Simulation summary

With revTPSS, we obtain for C substituting for B in YB6 (Pm-3m) (16.7% C) a near-Fermi-level density of states (DOS, window half-width ≈ 0.4 eV) of 0.236 states/eV per atom. With PBE, we obtain for Bi incorporated on the Ta sublattice in a sheet of TaS2 (1 out of 12) a near-Fermi-level density of states (DOS, window half-width ≈ 0.4 eV) of 0.417 states/eV per atom. With PBE+rVV10L, we obtain for ordered Hf0.5Ti0.5VO4 (#1) a near-Fermi-level density of states (DOS, window half-width ≈ 0.4 eV) of 0.331 states/eV per atom, a spin polarisation near the Fermi level of 92.66 % and a highest spin magnetic moment among all atomic sites of 0.990 μB. Calculations on a neutral Ni vacancy in Be4NiSi (F-43m) (24-atom cell) with PBE yield a near-Fermi-level density of states (DOS, window half-width ≈ 0.4 eV) of 0.237 states/eV per atom. With PBE, we obtain for SnC3Si20 (#156) a near-Fermi-level density of states (DOS, window half-width ≈ 0.4 eV) of 0.135 states/eV per atom. Calculations on the (11-20) face of PtAs (#194) (3.9 Å thick) with r2SCAN+rVV10 (remark: doubtful) yield a near-Fermi-level density of states (DOS, window half-width ≈ 0.4 eV) of 0.344 states/eV per atom. With PBEsol, we obtain for Zr substituting for Sc in Sc2BC2 (I4/mmm) (1 in 10) a near-Fermi-level density of states (DOS, window half-width ≈ 0.4 eV) of 0.338 states/eV per atom. With vdW-DF-cx, we obtain for Fe substituting for Ir in Ru3Ir (P-3m1) (25% Fe) a near-Fermi-level density of states (DOS, window half-width ≈ 0.4 eV) of 0.919 states/eV per atom, a spin polarisation near the Fermi level of -1.82 %, a net spin magnetic moment per cell of 2.101 μB and a highest spin magnetic moment among all atomic sites of 2.332 μB.